Computed values

aqueous-phase scission of the germanium–silicon bond in Ge(OH)F2-SiH3 (a molecular model for SiGe) by the HF2⁻ ion, 3 further explicit waters, etchant at 1 mol/L, associative path by PBE0-D3(BJ)/SMD//B3LYP-D4 (remark: this method missed its lab check; the change with temperature is unreliable; ωB97M-V's barriers for Ge and SiGe are far above those from measured etch rates) -> base-10 logarithm of the per-bond Eyring rate in s⁻¹ at 80 °C and an etchant concentration of 1 mol L⁻¹ -10.4
short-circuited TiB2(0001)/Pca2_1-HfO2(001)/TiB2(0001) heterostructure with each electrode terminated by its B plane, 8 cation planes thick, AlB2-type TiB2 strained to fit the film, abrupt single-domain model, polarization counted from cubic fluorite by r2SCAN+rVV10 (remark: not checked against measurements) -> out-of-plane electric field in the film (negative when opposite to the polarization) 4.9 MV/cm